Compound, Symmetry, Case, Functional, Remark, Result
trigonal NbTi2Si2C5, "P3m1, #156", "point defect Ga_Si (site 1 of 2), substituted fraction x = 1/8", r2SCAN+SOC, -, density of electronic states g(E) within roughly 0.4 eV on either side of the Fermi level 0.278 states/eV per atom
RuGa, P4/mmm, "In substituting for Ga, under -1.5% of biaxial strain in the (001) plane, 25% In", DFT-PBEsol, -, density of electronic states g(E) within roughly 0.4 eV on either side of the Fermi level 0.883 states/eV per atom
orthorhombic WVS3Se, "Imm2, #44", "point defect Cl_S (site 2 of 3), substituted fraction x = 1/12", rVV10, -, density of electronic states g(E) within roughly 0.4 eV on either side of the Fermi level 0.368 states/eV per atom; spin polarization ratio near the Fermi energy -6.12 %; M_tot per cell 0.699 μB; highest spin moment of any atom 0.316 μB
D022 vanadium trialuminide, -, "point defect Pb_Al (site 1 of 2), substituted fraction x = 1/27", DFT-r2SCAN, -, density of electronic states g(E) within roughly 0.4 eV on either side of the Fermi level 0.241 states/eV per atom
monoclinic La6SbBi5, "C2/m, #12", "point defect As_Bi (site 1 of 3), substituted fraction x = 1/15", DFT (LDA), -, density of electronic states g(E) within roughly 0.4 eV on either side of the Fermi level 0.198 states/eV per atom
Ti2V2GaS8, Imm2, "Hf substituting for Ti, 1 in 4", DFT-PBEsol, -, density of electronic states g(E) within roughly 0.4 eV on either side of the Fermi level 0.479 states/eV per atom; spin polarization ratio near the Fermi energy -2.32 %; M_tot per cell 1.91 μB; highest spin moment of any atom 0.440 μB
MgYAlGe2, P3m1, -, DFT-HSE06, -, density of electronic states g(E) within roughly 0.4 eV on either side of the Fermi level 0.112 states/eV per atom
6R-tantalum disulfide, "R3m, #160", "point defect As_Ta (site 2 of 2), substituted fraction x = 1/8", rev-vdW-DF2, -, density of electronic states g(E) within roughly 0.4 eV on either side of the Fermi level 0.371 states/eV per atom
tetragonal Ti2Ir2In, "P4/mbm, #127", -, DFT-PBEsol, -, density of electronic states g(E) within roughly 0.4 eV on either side of the Fermi level 0.657 states/eV per atom
rhombohedral Hf3ZrC2N2, "R3m, #160", "point defect Si_C (next to 3 Hf and 3 Zr), substituted fraction x = 1/8", DFT-PBEsol, -, density of electronic states g(E) within roughly 0.4 eV on either side of the Fermi level 0.245 states/eV per atom
tetragonal Ca2Zn7Al, "P-4m2, #115", "neutral point defect Ca_i, 30-site supercell", r2SCAN-L, -, density of electronic states g(E) within roughly 0.4 eV on either side of the Fermi level 0.416 states/eV per atom
tetragonal Ti2Ga, "I4/mmm, #139", -, OFR2, -, density of electronic states g(E) within roughly 0.4 eV on either side of the Fermi level 0.724 states/eV per atom
monoclinic Mo2ReSnS8, "Cm, #8", -, rev-vdW-DF2, -, density of electronic states g(E) within roughly 0.4 eV on either side of the Fermi level 0.119 states/eV per atom
tetragonal Ta3Ru4Al, "P4/mmm, #123", -, DFT-PBEsol, -, density of electronic states g(E) within roughly 0.4 eV on either side of the Fermi level 0.603 states/eV per atom
rhombohedral Y5Zr3N8, "R-3m, #166", -, vdW-DF2, -, density of electronic states g(E) within roughly 0.4 eV on either side of the Fermi level 0.218 states/eV per atom
hexagonal Mg3Y3CuSi2, "P-62m, #189", "point defect Lu_Y, substituted fraction x = 1/9", HISS, -, density of electronic states g(E) within roughly 0.4 eV on either side of the Fermi level 0.240 states/eV per atom
cubic Mg2Sc6CO, "Fm-3m, #225", "neutral point defect v_C, 40-site supercell", DFT-r2SCAN, "doubtful: the average over energy may be far from the value at the Fermi level itself, and can even change the other way", density of electronic states g(E) within roughly 0.4 eV on either side of the Fermi level 0.799 states/eV per atom
hexagonal TiPtSi, "P63mc, #186", "point defect Zn_Pt, substituted fraction x = 1/12", DFT-r2SCAN, -, density of electronic states g(E) within roughly 0.4 eV on either side of the Fermi level 0.404 states/eV per atom
ErPdBi, F-43m, -, DFT-PBEsol, -, density of electronic states g(E) within roughly 0.4 eV on either side of the Fermi level 1.879 states/eV per atom; spin polarization ratio near the Fermi energy -82.47 %; highest spin moment of any atom 2.578 μB
rhombohedral Mg8LaSb6, "R-3, #148", -, DFT-PBEsol, -, density of electronic states g(E) within roughly 0.4 eV on either side of the Fermi level 0.204 states/eV per atom; VRH shear modulus G 19.71 GPa; Hill-averaged Young's modulus 51.54 GPa; C11 70.32 GPa; C12 40.94 GPa; C13 27.51 GPa
tetragonal Ba2Nb5O9, "P4/mmm, #123", -, v2-sregTM, -, density of electronic states g(E) within roughly 0.4 eV on either side of the Fermi level 0.197 states/eV per atom
monoclinic MgSc2ZrO, "P2/m, #10", -, rev-vdW-DF2, -, density of electronic states g(E) within roughly 0.4 eV on either side of the Fermi level 0.639 states/eV per atom
Ca2PtPd3Al4, P-4m2, -, optPBE-vdW, -, density of electronic states g(E) within roughly 0.4 eV on either side of the Fermi level 0.495 states/eV per atom
trigonal Zr8In2C3N3, "P-3m1, #164", "neutral point defect Zr_In, 48-site supercell", DFT-PBEsol, -, density of electronic states g(E) within roughly 0.4 eV on either side of the Fermi level 0.349 states/eV per atom